According to r²SCAN on HSE06 geometries, Hf on Y's site next to a vacancy of O in cubic Y2O3 (Ia-3) (charge 0, spin 1/2, on the Y site with 6 O at a mean 2.28 Å, about C1 symmetry, nucleus: O with 4 Y at 2.23 to 2.31 Å, 2.31 Å from the atom with the most spin) has a ¹⁷O NQCC of -1.16 MHz and a Voronoi atomic spin population ρ of 0.060 electrons. According to r²SCAN on HSE06 geometries, the Sn–O complex (Sn_Ga–O_i) in beta-Ga2O3 (C2/m) (charge 0, spin 1/2, on the Ga site with 6 O at a mean 2.00 Å, about C1 symmetry, nucleus: O with 2 Ga at 1.86 to 1.91 Å, 1 Sn at 2.05 Å and 1 O at 2.11 Å, 2.11 Å from the atom with the most spin) (remark: this charge is never the stable one) has a ¹⁷O NQCC of 1.98 MHz and a Voronoi atomic spin population ρ of 0.218 electrons. At the HSE06 hybrid DFT level, Ir replacing Ti (Ir_Ti) in rutile TiO2 (P42/mnm) (charge +3, spin 1, about D2h symmetry, nucleus: O with 3 Ti at 1.93 to 2.01 Å, 3.5 Å from the atom with the most spin, mean of 4 alike) (remark: the ground state is unsure; the sign means little, as η is near 1) shows a ¹⁷O NQCC of -1.44 MHz and an asymmetry of the EFG tensor of 0.92. According to r²SCAN on HSE06 geometries, Y on Hf's site next to Zr on Hf's site in HfO2 (Pca21) (charge +1, spin 1, about C1 symmetry, nucleus: O with 2 Hf at 2.10 to 2.14 Å, 1 O at 2.31 Å and 1 Y at 2.37 Å, 4.39 Å from the atom with the most spin) (remark: the electron may be partly the host's own) has a ¹⁷O NQCC of -8.24 MHz and a Voronoi atomic spin population ρ of 0.514 electrons. At the r²SCAN on HSE06 geometries level, Pt replacing Ti (Pt_Ti) in tetragonal SrTiO3 (I4/mcm) (charge -1, spin 1/2, about C1 symmetry, nucleus: O with 1 Ti at 1.92 Å, 1 Pt at 2.00 Å and 4 Sr at 2.62 to 2.90 Å, 2.0 Å from the atom with the most spin) (remark: some of the distortion may be the host's own) shows a ¹⁷O NQCC of -6.02 MHz and a Voronoi atomic spin population ρ of 0.009 electrons. At the r²SCAN on HSE06 geometries level, Mo replacing Ge (Mo_Ge) in rutile GeO2 (charge 0, spin 1, about D2h symmetry, nucleus: O with 3 Ge at 1.87 to 1.92 Å, 3.46 Å from the atom with the most spin, mean of 4 alike) shows a ¹⁷O NQCC of 7.85 MHz and a Voronoi atomic spin population ρ of 0.004 electrons. According to r²SCAN on HSE06 geometries, Cr replacing Zr (Cr_Zr) in m-ZrO2 (charge 0, spin 1, about C1 symmetry, nucleus: O with 1 Cr at 1.88 Å and 2 Zr at 2.08 Å, 1.88 Å from the atom with the most spin) has a ¹⁷O NQCC of -3.23 MHz and a Voronoi atomic spin population ρ of 0.035 electrons. At the r²SCAN on HSE06 geometries level, the La–H complex (La_Zr–H_i) in HfZrO4 (Pc) (polar orthorhombic phase, Hf and Zr in alternate (001) planes, charge +1, spin 1/2, about C1 symmetry, nucleus: O with 1 Zr at 2.13 Å, 2 Hf at 2.15 to 2.24 Å and 1 La at 2.46 Å, 4.68 Å from the atom with the most spin) (remark: a lower, rearranged state exists) shows a ¹⁷O NQCC of -1.70 MHz and a Voronoi atomic spin population ρ of 0.023 electrons. At the r²SCAN on HSE06 geometries level, Na replacing Al (Na_Al) in sapphire (Al2O3) (charge 0, spin 1, about C1 symmetry, nucleus: O with 4 Al at 1.84 to 2.05 Å, 2.77 Å from the atom with the most spin) shows a ¹⁷O NQCC of 1.46 MHz and a Voronoi atomic spin population ρ of 0.027 electrons. At the r²SCAN on HSE06 geometries level, Re replacing Si (Re_Si) in α-quartz SiO2 (P3221) (charge +2, spin 1/2, about C2 symmetry, nucleus: O with 2 Si at 1.58 to 1.63 Å, 4.08 Å from the atom with the most spin, mean of 2 alike) shows a ¹⁷O NQCC of -5.32 MHz and a Voronoi atomic spin population ρ of 0.003 electrons. At the r²SCAN on HSE06 geometries level, the Al–P complex (Al_Si–P_Si) in tetragonal HfSiO4 (I41/amd) (charge -1, spin 1/2, about C1 symmetry, nucleus: O with 1 P at 1.69 Å and 2 Hf at 2.11 to 2.17 Å, 1.69 Å from the atom with the most spin) (remark: this charge is never the stable one) shows a ¹⁷O NQCC of -4.00 MHz and a Voronoi atomic spin population ρ of 0.168 electrons. At the r²SCAN on HSE06 geometries level, W on In's site in InGaZnO4 (P2/m) (Ga and Zn ordered in rows, charge +2, spin 1/2, on the In site with 6 O at a mean 2.19 Å, about Ci symmetry, nucleus: O with 1 Ga at 1.97 Å and 3 In at 2.17 to 2.27 Å, 3.95 Å from the atom with the most spin, mean of 2 alike) (remark: sensitive to the k-mesh) shows a ¹⁷O NQCC of -1.58 MHz and a Voronoi atomic spin population ρ of 0.007 electrons.